Calculated properties

Crystal & Symmetry & Theory & Bulk elastic modulus [GPa] \\
\hline
WSb₂O₆ & No. 14 & DFT-r2SCAN & 69 \\